First-principles data

Ca$_3$Mn$_4$O$_{12}$Tb (space group Pm) was studied in PBE+U, where its E$_f$ equals -2.66 eV/atom. wurtzite AlAs (space group P63mc) (on the lattice of GaAs) was studied in GGA-PBEsol, where its G$_{Hill}$ equals 38.02 GPa, its Hill-averaged Young's modulus equals 97.74 GPa, its elastic stiffness c11 equals 132.3 GPa, its elastic stiffness c12 equals 54.34 GPa and its elastic stiffness c13 equals 39.55 GPa. When unstrained AlAs (F-43m) is measured, the shear modulus is 44 GPa and the Young's modulus is 116 GPa. CaO$_6$SrTi$_2$ (space group I-42m) (-1.2% isotropic strain within the (001) plane) was studied in r²SCAN+D3(BJ)-ATM, where its calculated E$_g$ (direct) equals 2.705 eV. Within GGA-PBEsol, NbO$_4$Zr (space group P4/mmm) is found to have a mean density of states in a window of roughly ±0.2 eV centred on E$_F$ of 0.742 states/eV per atom. Mn$_2$SnV (space group Fm-3m) was studied in GGA-PBEsol, where its bulk modulus B$_0$ equals 213 GPa. BaBi$_4$CaMg$_4$ (space group P2/m) was studied in GGA-PBEsol, where its V/N equals 31.6 Å3/atom. Within PET-OMAD-S (machine-learned potential), GeMg$_4$N$_8$Si$_2$Sn (space group P1) (under uniaxial strain of +2.25% in the [100] direction) is found to have a V/N of 11.8 Å3/atom. Within PET-OMAD-S (machine-learned potential), Al3Fe (space group Pm-3m) (-1.2% biaxial strain in the (110) plane) is found to have a V/N of 13.1 Å3/atom. HfSe$_6$SnZr (space group P3m1) was studied in PBE+D3(BJ), where its lattice parameter a equals 3.763 Å, its unit-cell parameter c equals 18.20 Å, its calculated density equals 6.416 g/cc, its mean nearest-neighbor separation equals 2.692 Å, its shortest center-to-vertex distance in the Hf coordination polyhedron equals 2.676 Å and its longest center-to-vertex distance in the Hf coordination polyhedron equals 2.677 Å. cubic AlLaO$_3$ (space group Pm-3m) (under uniaxial strain of -1% in the [001] direction) was studied in PBE+D3, where its calculated band gap E$_g$ equals 3.36 eV. When unstrained AlLaO3 (perovskite, R-3c) is measured, the band gap is 5.6 eV. Within PBE+D3(BJ), zinc-blende ZnS (space group F-43m) (+1% uniaxial strain along [110], other dimensions held) is found to have a calculated band gap E$_g$ of 2.10 eV. Experimentally, unstrained ZnS (sphalerite, F-43m) has a band gap of 3.6 eV (at Γ). Bi$_2$InTl (space group P4/mmm) was studied in GGA-PBEsol, where its V/N equals 29.2 Å3/atom.